First-principles data

Compound; System; Theory; Remark; Initial-state O 1s binding-energy shift (relative to its element's mean in the defect-free film) [eV]; Initial-state O 1s binding-energy shift (relative to the same atom without the defect) [eV]
a-InGaZnO4 (cooling rate 270 K/ps); "O atom (bonded to 2 In and 1 Zn; 3.64 Å from the defect) at interstitial H (charge -1; as a hydroxyl; nearest metals Ga at 2.5 Å, Zn at 2.6 Å, Ga at 2.6 Å, In at 2.8 Å and Ga at 3.0 Å)"; DFT (r2SCAN); "not checked against measurements; a learned potential made the glass; metals trap two of the electrons, and in HSE06 such forms are almost never as stable as charge +1; includes a lasting rearrangement of the glass; without the cell's charged background, about 0.2 eV higher per unit of positive charge; with the core hole its sign may differ"; -0.45; -0.23